Calculated properties

InGaZnO4 (IGZO) (P2/m, monoclinic), Zn-Li pair (Zn(Ga)–Li(Zn)), Ga and Zn ordered in rows, charge -1, spin 1/2, about C1 symmetry, nucleus: Ga with 4 O at 1.83 to 1.88 Å, 2.65 Å from the atom with the most spin
functional: HSE06 hybrid DFT
remark: the isotropic part lacks core polarization
⁶⁹Ga isotropic hyperfine coupling: -38.7 MHz
dipolar hyperfine coupling T(⁶⁹Ga) (A∥ = A_iso + 2T): 0.29 MHz

reaction WOF4(g) + SiH2Cl2(g) → WO(SiHCl2)F3(g) + HF(g)
functional: transition-state theory with Eckart tunneling on PBE0-D3(BJ)//ωB97X-D3(BJ) (ωB97X-V for some structures)
remark: not checked against measurements
log10(k_∞/cm³ molecule⁻¹ s⁻¹) at 100 °C: -40.2
log10(k_∞/cm³ molecule⁻¹ s⁻¹) at 200 °C: -34.7
log10(k_∞/cm³ molecule⁻¹ s⁻¹) at 300 °C: -31.1
log10(k_∞/cm³ molecule⁻¹ s⁻¹) at 400 °C: -28.6

(01-12) InF3, ligand transfer F* + BBr3 → Br* + BFBr2, which hands Br to a top In atom (originally bonded to 6 F), in-plane supercell area: 1.17 nm2
functional: r²SCAN+rVV10
zero-point correction to the adsorption energy before reaction: 0.03 eV
zero-point correction to ΔE_r, non-interacting reactants to non-interacting products: 0.02 eV

tantalum nitride Ta4N5 (I4/m, tetragonal), C at a vacancy trap on the N sublattice, most stable of the inequivalent N sites, C next to 5 Ta, N vacancy formation counted, references diamond and pure N
functional: r2SCAN meta-GGA
remark: not checked against measurements
heat of solution without zero-point correction: 1.23 eV

rock-salt-structured CaO with Ca-site Ba substitution (4 in 16 f.u.), one SQS supercell relaxed to zero stress, P1 symmetry, pseudocubic a ≤ b ≤ c
functional: DFT-LDA
remark: not checked against measurements
lattice constant a: 4.852 Å
unit-cell edge length b: 4.917 Å
c lattice parameter: 4.973 Å
V per formula unit: 29.65 Å³
largest absolute difference between a cell angle and 90°: 1.0 °

gaseous AlMe2(nBu), name: butyldimethylaluminium
functional: binary-encounter-Bethe (BEB) theory on G0W0 levels//ωB97X-D3(BJ)
remark: not checked against measurements
electron energy at the ionization cross section maximum: 68 eV

C (carbon) (Fd-3m, cubic), Sb substitutional (Sb(C)), charge state +1
functional: PBEsol (partly with r²SCAN force constants) + T-matrix
remark: not checked against measurements; from a small supercell, whose images affect the defect strongly
lowest resonant phonon-scattering frequency, sharp or broad, from the scattering phase shifts: 6.5 THz

SiO2(101) (α-cristobalite, 4.9 single silanols/nm²), band of the bend of HfH bonded to four O (one mode per cell) at the reacting site after the step O-Hf(OMe)3* → O-HfH(OMe)2* + H2C=O (earlier: Hf(OMe)4 monomer binds at O-H and loses OMe as MeOH), slab model with a cell area of 1.6 nm²
functional: r²SCAN+rVV10
remark: such values missed their lab check in r2SCAN+rVV10; the product may have lower forms
harmonic frequency ω: 645 1/cm
harmonic freq. (deuterated, H → D): 454 1/cm

Mo3Si (trimolybdenum silicide) (Pm-3n, cubic), Cd solute, chemical-potential range limited by precipitation of the pure elements or by vacancies forming spontaneously, without other compounds as competing phases
functional: optB86b-vdW on r²SCAN geometries
remark: not checked against measurements; this route is in doubt
activation energy for interstitial diffusion at equilibrium under Mo-rich conditions, referenced to the most stable site: 8.57 eV
activation energy for interstitial diffusion at equilibrium under Si-rich conditions, referenced to the most stable site: 7.35 eV

one Y atom on substrate-free monolayer 1H-MoSe2 with an isolated O_Se point defect in the top Se sublayer, transition state for permeation through the layer
functional: r²SCAN+rVV10
shortest Y–Mo interatomic distance: 3.05 Å
deformation energy of the sheet: 7.71 eV

heavily doped InGaZnO4 (R3m) in which 3.1×10²¹ bromine atoms per cm³ replace 6.25% of the oxygen atoms, layered crystal, Ga and Zn never sharing a layer, neutral dopant supercell, 3m site bonded to 1 Ga and 3 Zn, cell not relaxed after doping (undoped r2SCAN lattice), no spin-orbit
functional: TASK on r²SCAN geometries
remark: the same calculation in HSE06 missed its lab check; the structure may be peculiar to so small a cell
computed dopant-induced band-gap change ΔE_g between host-derived band edges: 0.074 eV

zinc-blende GaAs (F-43m), Ir on Ga's site, charge +2, atom: As with 1 Ir at 2.37 Å and 3 Ga at 2.52 Å, 2.4 Å from the defect
functional: PBEsol ΔSCF on r²SCAN geometries
remark: such values missed their lab check; one k-point can split like atoms by about 0.3 eV; less sure, as charge may have moved towards the hole
As 3d core-electron binding energy shift (ΔCEBE) relative to the pristine lattice: 0.62 eV